First-principles data

Crystal & System & Functional & Remark & Result \\
\hline
bare Ir(111) & reaction Ru(EtCp)2 → Ru(EtCp)* + EtCp* (Ru(EtCp)2 = bis(ethylcyclopentadienyl)ruthenium), 1.02 nm² cell & RPBE//r2SCAN+rVV10 & not checked against measurements & ΔE, separated reactants → adsorbed products, annealed surface -0.05 eV \\
amorphous HfO2 with 6.7 OH per nm², carrying the product of O-H* + WF6 → O-WF5* + HF & H2 adsorbed, 1.19 nm² cell, gas at 10 Pa & transition-state theory on r2SCAN+rVV10 & not checked against measurements; one patch of a glass that a learned potential made; the precursor's own reaction is doubtful & common logarithm of the fraction of sites occupied by the intact molecule at equilibrium at 250 °C, disregarding reactions -7.9 \\